DFT results

We ran r2SCAN+U on CrRuO4 (I41md) and found that its total magnetic moment per atom is 0.00 μ_B/atom.

When ZrTi2CdC2 (#194) is calculated with DFT (r2SCAN), the total magnetic moment per atom is 0.00 μ_B/atom.